Computed values

ErGeH (Cmcm, #63)
functional: r2SCAN+rVV10
density: 9.05 g/cm³
energy above competing phases: -35 meV/atom
states at Fermi level: 0.17 per eV per atom

thortveitite-type indium disilicate
functional: r2SCAN+rVV10
density: 5.05 g/cm³
energy above competing phases: -27 meV/atom
cohesive energy: 5.73 eV/atom
observed: density 5112 kg/m³, or 5.112 g/cm³

Ce3VO6 (P21/c)
functional: r2SCAN+U
density: 6.68 g/cm³
energy above competing phases: 123 meV/atom
states at Fermi level: 0.73 per eV per atom

SrIn2 (P63/mmc, #194)
functional: optB86b-vdW
density: 6.01 g/cm³
energy above competing phases: -81 meV/atom
states at Fermi level: 0.16 per eV per atom

Cd4BeSe5 (I-4)
functional: r2SCAN+rVV10
density: 5.53 g/cm³
energy above competing phases: 15 meV/atom
cohesive energy: 3.02 eV/atom

Cr3Si-type Nb3Os
functional: DFT (r2SCAN)
density: 11.43 g/cm³
energy above competing phases: -60 meV/atom
cohesive energy: 7.16 eV/atom
states at Fermi level: 0.65 per eV per atom
observed: density 11.59 g/cm³

CdIn3AsTe4 (P1)
functional: r2SCAN+rVV10
density: 5.72 g/cm³
energy above competing phases: 7 meV/atom
cohesive energy: 2.92 eV/atom

B2 ScZn (Pm-3m)
functional: DFT (r2SCAN)
density: 4.96 g/cm³
energy above competing phases: -56 meV/atom
cohesive energy: 3.16 eV/atom
states at Fermi level: 0.747 per eV per atom

arsenopyrite-type RhP2 (P21/c)
functional: DFT (r2SCAN)
density: 6.04 g/cm³
energy above competing phases: -38 meV/atom
cohesive energy: 4.81 eV/atom
observed: density 6.12 g/cm³ (arsenopyrite, 298 K)

defect chalcopyrite cadmium indium telluride
functional: r2SCAN+rVV10
density: 5.73 g/cm³
energy above competing phases: -18 meV/atom
cohesive energy: 2.85 eV/atom
observed: density 5.9 g/cm³ (defect chalcopyrite)

Sr4Pt (Cmce)
functional: r2SCAN+rVV10
density: 4.02 g/cm³
energy above competing phases: 1 meV/atom
cohesive energy: 3.21 eV/atom
states at Fermi level: 0.64 per eV per atom

SnSb3 (R-3m, #166)
functional: r2SCAN+rVV10
density: 6.72 g/cm³
energy above competing phases: 4 meV/atom
cohesive energy: 2.97 eV/atom
states at Fermi level: 0.28 per eV per atom

Sc2TiO5 (Cmc21, #36)
functional: r2SCAN+U+rVV10
density: 3.64 g/cm³
energy above competing phases: 7 meV/atom

defect chalcopyrite mercury gallium telluride
functional: r2SCAN+rVV10
density: 6.34 g/cm³
energy above competing phases: -20 meV/atom
cohesive energy: 2.75 eV/atom
observed: density 6.42 g/cm³ (direct experimental density, not x-ray)

chrysoberyl (beryllium aluminum oxide)
functional: DFT (r2SCAN)
density: 3.71 g/cm³
energy above competing phases: -16 meV/atom
cohesive energy: 6.42 eV/atom
observed: density 3.73 g/cm³ (chrysoberyl, from specific gravity)

Mn4FeAl5 (C2/m, #12)
functional: DFT (r2SCAN)
density: 4.98 g/cm³
energy above competing phases: 4 meV/atom
cohesive energy: 3.86 eV/atom
states at Fermi level: 0.47 per eV per atom